DFT results

reaction Co(CH3C(O)CHC(CH2)O)(acac)2* → Co(acac)2* + CH3C(O)CHC(CH2)O* on Al/Co-terminated CoAl(110), acac: acetylacetonate / RPBE//rev-vdW-DF2 (remark: this method puts whole depositions too far uphill; close to its periodic image, so may depend on the cell's size; the program warned about an electronic state) / energy change of the surface reaction, each species adsorbed on its own: -1.45 eV
As2Se3 with an amorphous structure, reaction As-Se + HF → As-F + H-Se of one molecule with one As-Se bond, typical-bond average, N = 3 / r²SCAN on r²SCAN+rVV10 geometries (remark: the same calculation in r2SCAN+rVV10 missed its lab check on reaction energies; a learned potential made the glass) / reaction energy ΔE referenced to the isolated molecule and the bare glass, negative if favorable: 0.55 eV
the reaction CH3CHNCH3* → CH3CNCH3* + H* on Al-terminated NiAl(100) / optB88-vdW//rev-vdW-DF2 (remark: not checked against measurements) / energy change of the surface reaction, each species adsorbed on its own: -0.25 eV
InN(0001) with co-adsorbed H on surrounding sites, reaction NH2* + H* → NH3(g) (recombinative desorption) at two neighbouring top atoms (In-NH2 and In-H), H coverage of 3/4 monolayer, surface supercell of 1.30 nm² / RPBE//r²SCAN+rVV10 (remark: not checked against measurements; a structure isn't fully relaxed; its electronic state is in doubt; the surface rearranged as it relaxed) / reaction energy with products still adsorbed: -0.31 eV / product desorption energy: 0.84 eV
step CH3CH2OH* → CH3CHOH* + H* on DMBD-precovered Ru(0001) (1.3 DMBD/nm²), 1.59 nm² cell, dmbd: 2,3-dimethylbutadiene / rev-vdW-DF2 (remark: not checked against measurements) / energy change of the surface reaction, each species adsorbed on its own: -0.15 eV
β-Mo2N (001), clean surface, etch step *NH2 + *NH → *N + NH3(g) (NH3 forming from NH2 and a neighbouring NH; once the site has reacted with 3 HCl), 1.44 nm² slab cell / rev-vdW-DF2//r²SCAN+rVV10 (remark: not checked against measurements; its electronic state is in doubt; other bonds change too; r2SCAN+rVV10's magnetism here may be an artefact; the initial surface may have a lower form; the surface is metastable, as it has a lower form) / reaction energy to separated products at the most favourable site found: 1.46 eV
elementary step CH2CHCH2* + O* → CH2CHCH* + OH* on Rh(100) / r²SCAN+rVV10//rev-vdW-DF2 (remark: not checked against measurements) / energy change of the surface reaction, each species adsorbed on its own: -0.18 eV
the reaction CHCHC* → CHC* + CH* on Al/Cu-terminated θ-CuAl2(101) / rev-vdW-DF2 (remark: not checked against measurements) / energy change of the surface reaction, each species adsorbed on its own: 0.99 eV
the reaction SiHF2* → SiF2* + H* on Si-terminated Mo5Si3(110) / rev-vdW-DF2 (remark: not checked against measurements) / energy change of the surface reaction, each species adsorbed on its own: -0.04 eV
the reaction SiH3N(C(CH3)(NCH3))(CH3)* → SiH2N(C(CH3)(NCH3))(CH3)* + H* on Co/Si-terminated CoSi2(110) / RPBE//rev-vdW-DF2 (remark: not checked against measurements) / energy change of the surface reaction, each species adsorbed on its own: -1.25 eV
clean InAs(110) surface, etch step (*As)(*Br)InBr2 → the surface without it + InBr3(g) (InBr3 leaving; once the site has reacted with 3 Br2), 1.57 nm² slab cell / rev-vdW-DF2//r²SCAN+rVV10 (remark: not checked against measurements) / reaction energy to the separated products: 1.20 eV
SiH2I2* → SiHI2* + H* on Br-precovered, Si-terminated tetragonal MoSi2(112) (6.5 Br/nm²), slab cell with a surface area of 1.24 nm² / optB88-vdW//rev-vdW-DF2 (remark: not checked against measurements; the surface itself rearranges; the layer rearranges into a higher form than its reference, and a lower one may exist; the layer has a lower arrangement that the search missed) / energy change of the surface reaction, each species adsorbed on its own: 0.17 eV